Computed values

Within r2SCAN, InBiSr2O6 in Pn-3 is found to have a Bader partial charge averaged over Sr sites of 1.65 e, a Bader partial charge averaged over Bi sites of 2.61 e, a Bader partial charge averaged over In sites of 2.00 e and a Bader partial charge averaged over O sites of -1.32 e.
(N2H6)(BF4)2 in P-1 was studied in r²SCAN+rVV10, where its Bader partial charge averaged over B sites equals 2.52 e, its Bader partial charge averaged over N sites equals -0.78 e, its Bader partial charge averaged over H sites equals 0.56 e and its Bader partial charge averaged over F sites equals -0.85 e.
Y3Au2Ga in P4/mmm was studied in r2SCAN, where its Bader partial charge averaged over Y sites equals 1.65 e, its Bader partial charge averaged over Au sites equals -1.75 e and its Bader partial charge averaged over Ga sites equals -1.47 e.
Within r2SCAN, YInGaSn in Pmmm is found to have a Bader partial charge averaged over Y sites of 1.52 e, a Bader partial charge averaged over In sites of -0.29 e, a Bader partial charge averaged over Ga sites of -0.56 e and a Bader partial charge averaged over Sn sites of -0.67 e.
Y2IrSi2 in P4/mbm was studied in r2SCAN, where its Bader partial charge averaged over Y sites equals 1.56 e, its Bader partial charge averaged over Ir sites equals -1.66 e and its Bader partial charge averaged over Si sites equals -0.73 e.
Cu2Y2O2SeS in P4mm was studied in r2SCAN, where its Bader partial charge averaged over Y sites equals 2.16 e, its Bader partial charge averaged over Cu sites equals 0.39 e, its Bader partial charge averaged over O sites equals -1.41 e, its Bader partial charge averaged over Se sites equals -1.11 e and its Bader partial charge averaged over S sites equals -1.16 e.
RbPuSn2F8 in P2/m was studied in r²SCAN+rVV10, where its Bader partial charge averaged over Rb sites equals 0.91 e, its Bader partial charge averaged over Pu sites equals 2.30 e, its Bader partial charge averaged over Sn sites equals 1.61 e and its Bader partial charge averaged over F sites equals -0.80 e.
Within r2SCAN, VNbCAs in P63mc is found to have a Bader partial charge averaged over Nb sites of 1.48 e, a Bader partial charge averaged over V sites of 1.35 e, a Bader partial charge averaged over C sites of -1.81 e and a Bader partial charge averaged over As sites of -1.02 e.
Within r²SCAN+rVV10, rhodium pentafluoride in C2/c is found to have a Bader partial charge averaged over Rh sites of 2.25 e and a Bader partial charge averaged over F sites of -0.45 e.
Ba3CuAg in C2/m was studied in r²SCAN+rVV10, where its Bader partial charge averaged over Ba sites equals 0.78 e, its Bader partial charge averaged over Cu sites equals -0.98 e and its Bader partial charge averaged over Ag sites equals -1.33 e.
Sc3Ni2In4 in P-6 was studied in r2SCAN, where its Bader partial charge averaged over Sc sites equals 1.49 e, its Bader partial charge averaged over Ni sites equals -1.20 e and its Bader partial charge averaged over In sites equals -0.51 e.
Zr5Co2Ir in I4/mcm was studied in r2SCAN, where its Bader partial charge averaged over Zr sites equals 1.26 e, its Bader partial charge averaged over Co sites equals -1.71 e and its Bader partial charge averaged over Ir sites equals -2.91 e.
Within r²SCAN+U, ZnNiFeO9P2 in Pnma is found to have a Bader partial charge averaged over Zn sites of 1.47 e, a Bader partial charge averaged over Ni sites of 1.50 e, a Bader partial charge averaged over Fe sites of 2.02 e, a Bader partial charge averaged over P sites of 3.88 e and a Bader partial charge averaged over O sites of -1.42 e.
Within r2SCAN, ScGaSn in Cmcm is found to have a Bader partial charge averaged over Sc sites of 1.42 e, a Bader partial charge averaged over Ga sites of -0.42 e and a Bader partial charge averaged over Sn sites of -1.00 e.
Within r²SCAN+rVV10, C7H6Cl3NO in P212121 is found to have a Bader partial charge averaged over C sites of 0.35 e, a Bader partial charge averaged over H sites of 0.08 e, a Bader partial charge averaged over O sites of -1.17 e, a Bader partial charge averaged over N sites of -1.31 e and a Bader partial charge averaged over Cl sites of -0.17 e.
InCo13La6 in I4/mcm was studied in r2SCAN, where its Bader partial charge averaged over La sites equals 1.04 e, its Bader partial charge averaged over Co sites equals -0.33 e and its Bader partial charge averaged over In sites equals -1.95 e.